According to r2SCAN, the (1 0 0) facet of tetragonal Sr<sub>2</sub>ScO<sub>3</sub>F (space group P4/nmm) (Sr<sub>2</sub>ScO<sub>3</sub>F-terminated, with Sr<sub>2</sub>ScO<sub>3</sub>F beneath) has an outer atoms move out from slab middle (Sc) of -0.05 Å and an outer atoms move out from slab middle (F) of -0.47 Å.
According to r2SCAN, the (1 2 1) facet of tetragonal Fe<sub>4</sub>Ga (space group I4/m) (Fe<sub>4</sub>Ga-terminated, with Fe<sub>4</sub>Ga beneath) has an outer atoms move out from slab middle (Ga) of 0.19 Å.
According to r2SCAN, the (10-11) facet of hexagonal VB<sub>2</sub> (B-terminated, with V beneath) has an outer atoms move out from slab middle (B) of -0.04 Å.
According to r2SCAN, the (001) surface of TmBi2O4Br (space group P4/mmm) (ending in half a plane of Br over Bi) has an outer atoms move out from slab middle (Br) of -0.27 Å.
According to r2SCAN+U, the (1 1 -2) facet of monoclinic CaMnF<sub>5</sub> (space group C2/c) (F-terminated, with F and F beneath) has an outer atoms move out from slab middle (F) of -0.04 Å.
According to r2SCAN+rVV10, the (1 0 0) facet of orthorhombic In<sub>4</sub>Se<sub>3</sub> (space group Pnnm) (InSe<sub>2</sub>-terminated, with InSe beneath) has an outer atoms move out from slab middle (In) of -0.59 Å.
According to r2SCAN, the (1 1 1) facet of cubic ordered Sn<sub>0.5</sub>Si<sub>0.5</sub>F<sub>3</sub> (space group Fm-3m) (terminated by half a plane of Sn, with 3 F beneath) has an outer atoms move out from slab middle (Sn) of -1.43 Å.
At the r2SCAN level, the (22-1) surface of KYW2O8 (space group C2/c) (ending in O over KWO) shows an outer atoms move out from slab middle (O) of -0.16 Å.